First-principles data

We ran r2SCAN-D4//ωB97X-D3(BJ) on the gas-phase dissociative electron attachment e⁻ + BeBr → Be + Br⁻ (remark: not checked against measurements) and found that its thermochemical threshold energy at 0 K is 0.29 eV.
When the Cu_i defect in ZB GaAs (charge +1, no free-carrier scattering) is calculated with HSE06 (partly with r2SCAN force constants) + T-matrix and Boltzmann transport (remark: the same calculation in r2SCAN missed its lab check on dopants that give free carriers; the defect's scattering is probably a little low; rough, as it relaxed to another structure than r2SCAN's; that move may be an artifact of one k-point), the lattice thermal conductivity at 300 K (1e17 defects/cm³) is 46.0 W/(m K), the lattice thermal conductivity at 300 K (1e18 defects/cm³) is 44.7 W/(m K), the lattice thermal conductivity at 300 K (1e19 defects/cm³) is 38.4 W/(m K), the lattice thermal conductivity at 300 K (1e20 defects/cm³) is 23.5 W/(m K) and the lattice thermal conductivity at 300 K (1e21 defects/cm³) is 10.0 W/(m K).
When oxygen vacancy near the interface of silicon (001) with Si4O5N2 (0.8 Å into the amorphous Si4O5N2 from interface 1, total charge 0, reaction: among the atoms of Si-Si + H2, a step that breaks H-H and forms Si-H and Si-H) is calculated with DFT-HSE06 (remark: one path at one site in one model; not checked against measurements), the energy of the initial state relative to the neutral site alone and H2 in the gas is 0.44 eV and the energy of the final state relative to the neutral site alone and H2 in the gas is -1.77 eV.
We ran LDA on r2SCAN+rVV10 geometries on Ca in place of Ba at the 180° domain wall on (100) in tetragonal BaTiO3 (with a and b clamped to SrTiO3, charge 0, defect at (0, 0, 0) of the non-polar parent's cell, one defect per 65 Å² of wall) (remark: not checked against measurements; the defect partly reverses its neighbours) and found that its binding energy to the wall (positive if they attract) is 0.000 eV and its size of its energy difference between the two domains is 0.000 eV.
When an In atom (bonded to 5 O; 3.62 Å from the defect) at interstitial H (charge +1; as a hydroxyl; nearest metals In at 2.7 Å, In at 2.7 Å, Ga at 2.9 Å, In at 3.6 Å and Ga at 4.0 Å) in amorphous InGaZnO4 with a low mass density of 5.53 g cm⁻³ is calculated with HSE06 on r2SCAN geometries (remark: such values missed their lab check, which had only other elements; a learned potential made the glass), the quadrupole coupling C_Q of ¹¹⁵In is 165 MHz.
We ran HSE06 + Boltzmann transport with a constant mean free path on La2Te5 in Cmcm (r2SCAN structure, axes a < c < b) (remark: not checked against measurements; without dispersion, so weakly bound layers or chains may lie too far apart) and found that its transverse orbital magnetoresistance Δρ/ρ (averaged over three axes, with field times mean free path at 100 T nm) is 3.4 %, its transverse orbital magnetoresistance Δρ/ρ (averaged over three axes, with field times mean free path at 1000 T nm) is 190 %, its longitudinal orbital magnetoresistance Δρ/ρ (averaged over three axes, with field times mean free path at 100 T nm) is 5.6 % and its longitudinal orbital magnetoresistance Δρ/ρ (averaged over three axes, with field times mean free path at 1000 T nm) is 23 %.
We ran LAK on r2SCAN geometries on an In atom (bonded to 6 O at 2.06 to 2.60 Å) in amorphous In-Zn-O with In:Zn = 1:2 (defect-free, quenched sample 1) (remark: such values missed their lab check, which had only other elements; a learned potential made the glass) and found that its quadrupole coupling C_Q of ¹¹⁵In is -300 MHz.
We ran ωB97X-D3(BJ) on gaseous Hf(NHSiH2NHSiH2Cl)Cl3 and found that its dipole moment is 3.48 D.
When an In atom (neighbours O at 2.14, 2.15, 2.20, 2.25 and 2.26 Å; H at 1.78 Å; nearest metal Zn at 3.00 Å; 1.78 Å from the defect) at interstitial H (charge -1; as H on metal; nearest metals In at 1.8 Å, Ga at 2.2 Å, Zn at 2.3 Å, In at 3.1 Å and In at 3.3 Å) in amorphous indium gallium zinc oxide with an atomic ratio of In:Ga:Zn = 3:1:2 is calculated with HSE06 on r2SCAN geometries (remark: such values missed their lab check, which had only other elements; a learned potential made the glass; usually not the lowest form at this charge), the quadrupole coupling C_Q of ¹¹⁵In is -244 MHz and the field-gradient asymmetry η is 0.63.
When the isolated neutral Br–Re diatomic system (lowest electronic state found, head-on collision, by centre-of-mass energy) is calculated with scalar-relativistic ωB97M-V (remark: not checked against measurements), the distance of closest approach (at 300 eV) is 0.924 Å, the distance of closest approach (at 1000 eV) is 0.682 Å and the distance of closest approach (at 3000 eV) is 0.505 Å.
When the removal of one surface atom as GeF(g) on F adsorbed on clean Ge(100)-p(2×2) with tilted dimers, 4.7 atoms/nm² (1.28 nm² cell) is calculated with RPBE//r2SCAN+rVV10 (remark: not checked against measurements; an upper bound), the removal energy (at the easiest site found, with any ligands taken from the surface) is 3.21 eV.
When the gas-phase reaction Mo((CH3)3CN)2(N(CH3)2)2 → MoH((CH3)3CN)2(N(CH3)2) + CH3NCH2 is calculated with r2SCAN+rVV10//PBE0-D3(BJ) (remark: not checked against measurements), the reaction enthalpy at 298 K is 160.8 kJ/mol.
When the gas-phase dissociative ionization e⁻ + TiCp(NMe2) → Ti(NMe2) + Cp⁺ + 2 e⁻ is calculated with ωB97M-V//ωB97X-D3(BJ) (remark: not checked against measurements; a ground state's spin is unsure), the thermochemical threshold energy at 0 K is 12.69 eV.
We ran B3LYP-D4/C-PCM with no outer waters on aqueous-phase [Zr(H2NSO3)(OH)3(H2O)3] (capped octahedral, singlet, ligand bound by 1 sulfuryl O; ligand, in any protonation state: sulfamate) and found that its O-H bond length of the most positive H is 0.971 Å, its zero-point energy is 404.8 kJ/mol and its coordination number of Zr is 7.
When gaseous Ge(GeH3)Cl3⁻ (doublet, anion of: trichloro(germyl)germane) is calculated with ωB97X-D3(BJ), the Hirshfeld charge on the central Ge atom is 0.14 e, the Hirshfeld charge on the germyl ligand is -0.15 e, the least positive Hirshfeld charge on one Cl atom is -0.36 e, the most positive Hirshfeld charge on one Cl atom is -0.26 e, the Hirshfeld spin population on the central Ge atom is 0.46 and the Hirshfeld spin population on the germyl ligand is 0.10.
When the reaction butanal → butanal* (bound by its C and its O) on amorphous Al2O3 with 7.2 OH per nm² (1.11 nm² cell, gas at 10 Pa) is calculated with transition-state theory on optB88-vdW//r2SCAN+rVV10 (remark: r2SCAN+rVV10 missed its lab check on sticking probabilities; includes a surface proton's move; one patch of a glass that a learned potential made; the product can fall back, so it assumes a further step that takes 1 s; the product is barely a minimum; the slab has a lower form; with estimated vibrations), the log10 of the net rate per site in s⁻¹, ignoring competing reactions (150 °C) is -9.3, the log10 of the net rate per site in s⁻¹, ignoring competing reactions (250 °C) is -10.3, the log10 of the net rate per site in s⁻¹, ignoring competing reactions (350 °C) is -11.0 and the log10 of the net rate per site in s⁻¹, ignoring competing reactions (450 °C) is -11.5.
When an O atom (bonded to 1 In and 2 Zn at 1.89 to 2.07 Å) in amorphous indium gallium zinc oxide with an atomic ratio of In:Ga:Zn = 2:1:1 (defect-free, quenched sample 7) is calculated with LAK on r2SCAN geometries (remark: such values missed their lab check; a learned potential made the glass), the quadrupole coupling C_Q of ¹⁷O is 2.59 MHz.
We ran rev-vdW-DF2 on CH3CH(a) → CH2CH(a) + H(a) on the Si-terminated (111) face of NiSi2 (remark: not checked against measurements) and found that its reaction energy (each species adsorbed separately) is -0.03 eV.
We ran transition-state theory on optB88-vdW//r2SCAN+rVV10 on the reaction C4H9* + NH3 → C4H10 + NH2* at a full inhibitor layer of butanethiol (bound by BuSH → C4H9* + S* + ½ H2; 2.7 per nm²) on clean (110) facet of W (1.48 nm² cell, gas at 10 Pa) (remark: r2SCAN+rVV10 missed its lab check on layers' densities and losses; includes a rearrangement of the surface) and found that its Arrhenius activation energy of the reaction from the adsorbed state (250 °C) is 0.76 eV and its log10 of the rate constant of the reaction from the adsorbed state in s⁻¹ (250 °C) is 6.5.
We ran DFT-r2SCAN on polar orthorhombic (Pca21) Hf0.5Zr0.5O2 with Sc on 6.25% of the cation sites and compensating vacancies on 1.56% of the O sites ((001) film at -2% biaxial strain, one quasi-random Hf15Zr15Sc2O63 cell, single domain, axis 1 the long one and 3 along the polarization as counted from fluorite) (remark: not checked against measurements) and found that its elastic constant C11 is 432 GPa, its elastic constant C22 is 404 GPa, its elastic constant C33 is 425 GPa, its elastic constant C23 is 151 GPa, its elastic constant C13 is 134 GPa and its elastic constant C12 is 193 GPa.
We ran harmonic transition-state theory on optB88-vdW//rev-vdW-DF2 on Mo(NH2)Cl2* → Mo(HCl)(NH)Cl* on the Mo/N-terminated β-Mo2N(001) surface (remark: the same calculation in rev-vdW-DF2 missed its lab check on barriers; only an estimate, as no saddle converged) and found that its log10 of the forward rate constant in s⁻¹ (200 °C) is -8.8, its log10 of the forward rate constant in s⁻¹ (300 °C) is -4.8, its log10 of the forward rate constant in s⁻¹ (400 °C) is -1.9 and its log10 of the backward rate constant in s⁻¹ (300 °C) is 8.7.
We ran rev-vdW-DF2 on RuCl(CO)3 adsorbed on the Ru (0001) facet and found that its net Bader charge on the adsorbate is -1.14 e, its work function change on adsorption (one adsorbate per 1.02 nm²) is 0.52 eV and its highest harmonic wavenumber of the adsorbate is 1799 cm-1.
When the initial uptake of HfCl4 after the inhibitor trimethoxy(propyl)silane (100 Pa; a full layer wherever it stays) on Cu2O(100) at a bridging OH coverage of 5.6 nm⁻² (a proxy for the native oxide on Cu) versus amorphous SiO2 at a surface OH coverage of 4.1 nm⁻² (precursor at 10 Pa) is calculated with transition-state theory on optB88-vdW//r2SCAN+rVV10 (no better than guessing on published processes) (remark: r2SCAN+rVV10 missed its lab check on sticking probabilities; first steps on ideal surfaces, not a film's selectivity; one patch of a glass that a learned potential made; the slab has a lower form; this approach missed its lab check on selectivity), the log10 of the uptake rate on oxidised Cu over that on SiO2 (150 °C) is 0.0, the log10 of the uptake rate on oxidised Cu over that on SiO2 (250 °C) is 7.7 and the log10 of the uptake rate on oxidised Cu over that on SiO2 (350 °C) is 7.3.
When aqueous-phase Si–Si bond scission by water (aided by HF) in the Si(SiH3)2(OH)-SiH3 cluster model of Si (3 further explicit waters, etchant at 1 mol/L, associative path) is calculated with ωB97M-V/C-PCM//B3LYP-D4 (remark: this method missed its lab check; the change with temperature is unreliable), the log10 of the Eyring rate per bond in s⁻¹ (80 °C, 1 mol/L of etchant) is -9.5.
We ran PBE0-D3(BJ) on r2SCAN+rVV10 geometries on the reaction La-O + HF → La-F + H-O of one molecule with one La-O bond in La2O3 (amorphous) (at one 2.48 Å bond picked as typical, with the attacked La bonded to 7 O, and the leaving O to 4 La at angles of 93°, 98° and 103° to the bond) (remark: a learned potential made the glass; the molecule falls apart with no barrier; the attacked bond doesn't fully break) and found that its calculated gap of the cell at Γ (in the product) is 5.72 eV.
When the gas-phase ion-pair formation e⁻ + Ir(MeCp)(CO)2 → Ir(MeCp)(CO)⁻ + CO⁺ + e⁻ is calculated with PBE0-D3(BJ)//ωB97X-D3(BJ) (remark: not checked against measurements), the thermochemical threshold energy at 0 K is 15.55 eV.
We ran PBEsol ΔSCF on r2SCAN+rVV10 geometries on a surface O atom (bonded to Si, and to Si of the adsorbate; level with the adsorbate-free surface's top heavy atom) beside the adsorbed product of the step O-SiMe2(NMe2)* + H → O-SiMe(NMe2)(CH2)* + H2 (earlier: SiMe2(NMe2)2 binds at O-H and loses NMe2 as HNMe2) on α-cristobalite SiO2(101) slab with single (Q3) silanols at a coverage of 4.9 nm⁻² (coverage 0.61 per nm²) (remark: its lab check passed, but had no case like this; the product may have lower forms) and found that its core-level O 1s binding energy (from the vacuum level of the adsorbate-free surface, calibrated to one measured line) is 537.72 eV and its core-level O 1s binding-energy shift (relative to the substrate's own line) is -0.22 eV.
When the gas-phase dissociative electron attachment e⁻ + Mo(cod)(CO)3 → Mo(cod)(CO)2⁻ + CO (cod: 1,5-cyclooctadiene) is calculated with B2GP-PLYP-D3(BJ)//ωB97X-D3(BJ) (remark: not checked against measurements), the thermochemical threshold energy at 0 K is 0.96 eV.
When CH2CN on the Co/Si-terminated (110) surface of CoSi2 is calculated with r2SCAN+rVV10//rev-vdW-DF2 (remark: the same calculation in rev-vdW-DF2 missed its lab check), the formation energy (against CH4(g), NH3(g) and H2(g)) is 3.07 eV.
When a Pca2_1 ZrO2 (001) slab in vacuum (12 cation layers) (polar axis c, bare, faces named by its polarization as cut) is calculated with r2SCAN on r2SCAN+rVV10 geometries (remark: not checked against measurements), the energy of the crystal that it was cut from relative to the bulk monoclinic (P21/c) phase is 50.0 meV per cation.
We ran binary-encounter-Bethe (BEB) theory on Hartree-Fock orbitals with an ωB97M-V threshold on gaseous Mg(thd) (name: (2,2,6,6-tetramethyl-3,5-heptanedionato)magnesium) (remark: not checked against measurements) and found that its total electron-impact ionization cross section at 50 eV is 29.1 Å², its total electron-impact ionization cross section at 70 eV is 31.0 Å², its total electron-impact ionization cross section at 100 eV is 30.4 Å², its total electron-impact ionization cross section at 200 eV is 24.3 Å², its total electron-impact ionization cross section at 500 eV is 14.3 Å² and its total electron-impact ionization cross section at 1000 eV is 8.71 Å².
When a Ga atom (with a share of the trapped electrons; neighbours O at 1.91, 1.93 and 1.93 Å; nearest metal Zn at 2.54 Å; 1.61 Å from the defect) at an O vacancy (charge 0; the missing O was bonded to 2 Ga and 2 Zn; nearest metals Zn at 1.6 Å, Ga at 1.6 Å, Zn at 2.2 Å, Ga at 2.3 Å and Ga at 3.2 Å) in amorphous Ga-Zn oxide (Ga:Zn = 5:1) is calculated with r2SCAN ΔSCF (remark: not checked against measurements; a learned potential made the glass), the core-level Ga 2p binding-energy shift (relative to its element's mean in the defect-free film) is -0.66 eV.